* Ti3Mo2WGe2Si (Amm2, #38): WC (remark: doubtful: it includes the strain energy of another functional's geometry) energy of mixing from Ti3Mo3Ge2Si and Ti3W3Ge2Si in the P-62m structure -1.175 meV/atom